DFT results

Within ωB97X-D3(BJ), the BCl₂CH₃ + Al(CH₃)₃ → BCl(CH₃)₂ + Al(CH₃)₂Cl TS (ligand exchange, gas phase) (on the S = 0 spin surface) is found to have a length of the breaking B–Cl bond of 1.83 angstrom, a Mayer bond index of the breaking B···Cl bond of 1.00, a length of the breaking Al–C bond of 2.00 angstrom, a Mayer bond index of the breaking Al···C bond of 0.89, an interatomic distance R(B-C) of the incipient bond of 2.49 angstrom and a B–C Mayer bond order (forming bond) of 0.22.

gaseous BCl2(NC4H8)⁺ (doublet, cation of: dichloro(pyrrolidino)borane) was studied in ωB97X-D3(BJ), where its distance between the central B atom and a coordinating Cl atom equals 1.712 angstrom, its distance between B and N equals 1.508 angstrom, its θ(Cl–B–Cl) equals 125 degrees, its smallest Cl–B–N bond angle equals 117 degrees and its largest chlorine–boron–nitrogen bond angle equals 118 degrees.